Al<sub>3</sub>Sb<sub>2</sub>As (P3m1, #156), Sn<sub>Al</sub> center (next to 1 As and 3 Sb), 1 in every 12 substituted by PBEsol => energy of substitution 1.0 eV